Calculated properties

formula; symmetry; case; method; remark; isotropic hyperfine constant a_iso of ¹³⁹La [MHz]; anisotropic ¹³⁹La hyperfine coupling constant b (A∥ = a + 2b) [MHz]
hexagonal La2O3; P-3m1; Ge on La's site next to interstitial H, charge +1, spin 1/2, about Cs symmetry, nucleus: La with 7 O at 2.34 to 2.66 Å, 3.45 Å from the atom with the most spin; DFT-HSE06; "this charge is never the stable one; the isotropic part lacks core polarization"; 14.9; 0.51